## 4H-SiC, B_C defect, 4H structure, k site of the C sublattice, defect charge -1
r2SCAN meta-GGA results
nearest-neighbor B–Si distance (4 Si atoms): 1.90 Å
force constant k of the B–Si stretch (4 nearest Si atoms): 13.7 eV/Å²

## diamond cubic Si [Fd-3m], interstitial B, charge +1
r2SCAN meta-GGA results
d(B–Si) to the closest Si atom: 2.02 Å
B–Si stretching force constant for the nearest Si atom: 8.4 eV/Å²
2nd shortest B-Si interatomic distance around B: 2.09 Å
B–Si stretching force constant for the 2nd nearest Si atom: 6.1 eV/Å²
boron–silicon separation for the 3rd to 5th closest neighbouring silicon atoms: 2.25 Å
k_stretch(B–Si) for the 3rd–5th nearest Si: 2.2 eV/Å²